First-principles data

The (110) surface of Y5Bi4Se in I4/m (13.7 Å film) was studied in PBEsol, where its N(E) within ~0.2 eV of EF equals 0.271 states/eV per atom.

Within PBEsol, CaTiSb2(11-20) in R3m, no. 160 (d_slab = 6.0 Å) is found to have a N(E) within ~0.2 eV of EF of 0.621 states/eV per atom.

Within r2SCAN, LaMn3Ge2(10-10) in P6_3/mmc, no. 194 (d_slab = 10.5 Å) (remark: doubtful: the cell isn't fully relaxed) is found to have a N(E) within ~0.2 eV of EF of 0.597 states/eV per atom, a spin polarization near the Fermi level of -18.60 % and a largest atomic spin magnetic moment of 4.360 μB.

Within LDA, eta-Ti3N2 is found to have a N(E) within ~0.2 eV of EF of 0.534 states/eV per atom.

Cr2InCl6 in P-31m, no. 162 was studied in r²SCAN+rVV10, where its N(E) within ~0.2 eV of EF equals 0.773 states/eV per atom, its spin polarization near the Fermi level equals 100 % and its largest atomic spin magnetic moment equals 3.279 μB.

Within r2SCAN, AgCu3Ni2Sn2(11-20) in R-3m, no. 166 (d_slab = 8.6 Å) is found to have a N(E) within ~0.2 eV of EF of 0.435 states/eV per atom.

Within HSE06, a slab model of the (001) surface of SrPd4Bi2 (film thickness ~11 Å, plane indexed on the ordered lattice, As replacing the outermost Bi atoms) is found to have a N(E) within ~0.2 eV of EF of 0.413 states/eV per atom.

A slab model of the (100) surface of SrAg2GaS4 (thickness ≈ 10 Å, indices referred to the ordered cell) was studied in rev-vdW-DF2, where its N(E) within ~0.2 eV of EF equals 0.422 states/eV per atom.